Simulation summary

Within r²SCAN+U, fayalite (iron orthosilicate) (T = 300 K) is found to have a third-order force as a percentage of the second-order force for classical thermal displacements of 14, a percentage share of four-phonon interactions in the scattering of heat-conducting phonons of 10 and a tunnelling contribution as a percentage of thermal conductivity of 14. Within r²SCAN + spin-orbit coupling, electrons in AgAlSiO4 in I-4 is found to have a Seebeck coefficient at 900 K and a carrier concentration of 1e+18 cm⁻³ of -539 μV/K, a Seebeck coefficient at 900 K and a carrier concentration of 1e+19 cm⁻³ of -342 μV/K and a Seebeck coefficient at 900 K and a carrier concentration of 1e+20 cm⁻³ of -160 μV/K. Ba5Y8Mn4O21 in I4/m was studied in r²SCAN+U, where its nearest-neighbour bond length d(Mn–O) equals 2.03 Å, its nearest-neighbour bond length d(Y–O) equals 2.26 Å and its nearest-neighbour bond length d(Ba–O) equals 2.64 Å. CH5B9Br5Cs in P4/nmm was studied in r²SCAN+rVV10, where its average on-site IFC (Cs) equals 19 N/m, its average on-site IFC (B) equals 400 N/m, its average on-site IFC (C) equals 671 N/m, its average on-site IFC (H) equals 173 N/m and its average on-site IFC (Br) equals 105 N/m. Ca4Ti3O10 in Pbca (at 300 K) was studied in DFT (r2SCAN), where its a-axis lattice thermal conductivity of a single 100 nm grain equals 2.6 W/(m K), its phonon thermal conductivity in the b direction inside one 100 nm grain equals 2.6 W/(m K) and its lattice thermal conductivity along the c axis within a single 100 nm grain equals 2.1 W/(m K). Within DFT (r2SCAN), AlB2-type magnesium diboride (T = 600 K) (remark: metallic, and in good metals electrons carry most of the heat; by r2SCAN, their part is 110 W/(m K) at 300 K; the lattice part leaves out scattering by electrons, so may be too high) is found to have a lattice thermal conductivity along the a axis of 34 W/(m K), a b-axis lattice thermal conductivity of 34 W/(m K) and a lattice thermal conductivity along the c axis of 12 W/(m K). Within r²SCAN+rVV10, Ba3Si2As4 in C2/c (T = 600 K) is found to have a third-order force as a percentage of the second-order force for classical thermal displacements of 28, a percentage share of four-phonon interactions in the scattering of heat-conducting phonons of 19 and a tunnelling contribution as a percentage of thermal conductivity of 25. CaSnO3 in Cmcm (at 300 K) was studied in DFT (r2SCAN), where its ω at 50% κ_ph accumulation (100 nm grains) equals 127 cm^-1 and its ω at 90% κ_ph accumulation (100 nm grains) equals 303 cm^-1. Holes in AgZn2GaSe4 in I-42m was studied in HSE06 + spin-orbit coupling, where its peak τ-scaled power factor σS²/τ at 300 K under the constraint abs(S) ≥ 100 μV K⁻¹ equals 7.6 ×10¹⁰ W/(m K² s). Within DFT (r2SCAN), Na2Mo2O5(SeO3)2 in C2/c (remark: without LO-TO splitting) is found to have a highest-frequency Γ mode without LO–TO splitting of 974 cm^-1. Within hybrid DFT (HSE06), huanghoite (BaCe(CO3)2F) is found to have an ion-clamped dielectric constant of 3.06, a RI of 1.75, a double refraction of 0.208, a reflectance R (hν < E_g) of 0.074 and an α_el of 13.8 Å³ per formula unit. Experiment gives BaCe(CO3)2F (R-3m) a refractive index of 1.765 (huanghoite, at 589 nm, in the basal plane). Within DFT (r2SCAN), CuInO(PO4) in Pnma is found to have a Cu RMS displacement per axis at 0 K of 0.041 Å, an In RMS displacement per axis at 0 K of 0.033 Å, a P RMS displacement per axis at 0 K of 0.039 Å and an O RMS displacement per axis at 0 K of 0.059 Å. Within DFT (r2SCAN), Ag3GeP7 in P21/m (at 600 K) is found to have a frequency ω at which the normalized cumulative κ_L reaches 50% of 35 cm^-1 and a frequency ω at which the normalized cumulative κ_L reaches 90% of 104 cm^-1. SrRuO3 in Pnma was studied in DFT (r2SCAN), where its a-axis thermal pressure coefficient at 300 K equals 4.0 MPa/K, its b-axis thermal pressure coefficient at 300 K equals 4.9 MPa/K and its compressive thermal stress along c per unit temperature rise in a fixed cell at 300 K equals 5.0 MPa/K. Holes in Ga2SiTe in I-42d was studied in r²SCAN + spin-orbit coupling (remark: The undoped crystal's own electrons and holes change the coefficient by 10 μV/K or more up to 10¹⁸ per cm³ at 900 K, and the second set's often at heavier doping and lower temperature too. Those values hang on the gap, and on giving electrons and holes the same relaxation time. r2SCAN usually makes a gap too narrow. HSE06 gives these bands a gap of 1.28 eV), where its peak τ-scaled power factor σS²/τ at 300 K under the constraint abs(S) ≥ 100 μV K⁻¹ equals 5.9 ×10¹⁰ W/(m K² s) and its peak τ-scaled power factor σS²/τ at 600 K under the constraint abs(S) ≥ 100 μV K⁻¹ equals 24 ×10¹⁰ W/(m K² s). Electron carriers in Na6Be8O11 in P-1 was studied in HSE06 + spin-orbit coupling, where its Seebeck coefficient at 300 K and a carrier concentration of 1e+18 cm⁻³ equals -422 μV/K, its Seebeck coefficient at 300 K and a carrier concentration of 1e+19 cm⁻³ equals -230 μV/K and its Seebeck coefficient at 300 K and a carrier concentration of 1e+20 cm⁻³ equals -78 μV/K. Within DFT (r2SCAN), TlVO2(SO4)·3H2O in P21 is found to have an elastic constant C46 of -1.8 GPa. Within DFT (r2SCAN), CoInCrS3 in P21/m is found to have a Co-projected ⟨ω_ph⟩ of 188 cm^-1, an In-projected ⟨ω_ph⟩ of 45 cm^-1, a Cr-projected ⟨ω_ph⟩ of 214 cm^-1 and a S-projected ⟨ω_ph⟩ of 246 cm^-1. Within hybrid DFT (HSE06), Y2AgAuSe4 in P-6m2 is found to have an ion-clamped dielectric constant of 5.49, a RI of 2.34, a double refraction of 0.289, a reflectance R (hν < E_g) of 0.161 and an α_el of 34.2 Å³ per formula unit. AgCuPSe4 in I-4 was studied in r²SCAN+rVV10 (remark: without LO-TO splitting), where its highest-frequency Γ mode without LO–TO splitting equals 408 cm^-1. BaCaB2O5 in P21/c was studied in DFT (r2SCAN) (remark: has imaginary modes; without LO-TO splitting), where its highest-frequency Γ mode without LO–TO splitting equals 1471 cm^-1. Within r²SCAN+U+rVV10 and HSE06, Mn3VSe4 in P-43m is found to have a strongest IR peak position of 218 cm^-1, an intensity of the strongest IR band of 427 km/mol, a combined IR intensity of all vibrational modes of 1158 km/mol and a highest polar longitudinal optical phonon frequency of 285 cm^-1. Li3PS4 in Pmn21 (at 600 K) was studied in DFT (r2SCAN), where its third-order force as a percentage of the second-order force for classical thermal displacements equals 28, its percentage share of four-phonon interactions in the scattering of heat-conducting phonons equals 24 and its tunnelling contribution as a percentage of thermal conductivity equals 14. Cs2Mo3O9(TeO3) in P63 was studied in DFT (r2SCAN) (remark: without LO-TO splitting), where its highest-frequency Γ mode without LO–TO splitting equals 945 cm^-1.